First-principles data

Q: What does GGA-PBEsol give for Hf_{Nb} in Ta₂NbIr (No. 225) (1 of 8 replaced)?
A: The substitution energy is 0.7 eV.

Q: What does GGA-PBEsol give for the (0001) surface of Sc2O3 (P-3m1) (5.5 Å film)?
A: The electron affinity is 3.1 eV.

Task: estimate the PBE+D3(BJ) result for a sheet of Sb₂Se₃ (antimony selenide) (No. 62) (4-layer) (remark: doubtful).
Answer: mean electron effective mass 0.25 m_e

Task: estimate the PBE+D3(BJ) result for RhAsI (P3m1).
Answer: density of states within about 0.2 eV of the Fermi level 0.476 states/eV per atom and mean Fermi velocity 5.157 10⁵ m/s